Calculated properties

Crystal  Symmetry  Case  Functional  Remark  Result
trigonal AlCNbTi  #164  -4.5% [0001] uniaxial strain  PET-OMat-S (machine-learned potential)  -  volume 14.1 Å^3/atom
ScBi2FeO6  R3  -  PBEsol  not the ground state  volume 12.9 Å^3/atom
tetragonal AgCl6Rb2Sc  #123  -  HSEsol  -  calculated VBM–CBM gap 3.14 eV
rhombohedral Al2As5BIn2  #160  -  LDA  doubtful: it includes the strain energy of another functional's geometry  formation energy -0.09 eV atom⁻¹
tetragonal O4SbSc  #82  -  r2SCAN  -  a-axis length 6.054 Å; unit cell dimension c 8.701 Å; theoretical density 2.403 g/cm3; average nearest-neighbor distance ⟨d_NN⟩ 1.876 Å
In2Al3P5  Imm2  -  PBEsol  -  hole effective mass (harmonic mean over directions) 0.421 m_0
monoclinic CoF4In  #14  -  r2SCAN  -  magnetic moment per atom 0.00 Bohr magnetons per atom
trigonal C3Ge3Sn2V4  #156  -  LDA  -  D(E) averaged from about 0.4 eV below to about 0.4 eV above E_F 0.809 states/eV per atom; spin polarization near the Fermi level 6.20 %; highest spin moment of any atom 1.595 μB
tetragonal IrRu  #123  -  PBE  -  lowest optical phonon frequency at Γ (imaginary shown as negative) 147.3 1/cm
monoclinic ordered W0.25Mo0.75S2  #8  -  PET-OMat-S+D3(BJ) (machine-learned potential)  -  G_VRH 36.32 GPa; modulus of elasticity (Hill average) 90.07 GPa; ν_VRH 0.240
cubic C4PbSi3  #215  -  PBE+D3(BJ)  -  hole effective mass (harmonic mean over directions) 0.619 m_0
monoclinic ordered LiTa0.5Nb0.5O3  #5  -  PBE  -  volume 12.5 Å^3/atom
rhombohedral ordered InP0.6As0.4  #160  +1% [0001] uniaxial strain  PBEsol  -  E_strain 0.781 meV per atom; σ_uniaxial (tensile > 0) 0.979 GPa
monoclinic HfSe6Zr2  #12  +2.4% [100] uniaxial strain  PBE+D3(BJ)  -  volume 24.7 Å^3/atom
Hf2S6V  -  2D sheet  PBEsol  doubtful  magnetic moment per atom 0.11 Bohr magnetons per atom
L11 CuNi  -  -  PBE  doubtful  D(E) averaged from about 0.2 eV below to about 0.2 eV above E_F 0.841 states/eV per atom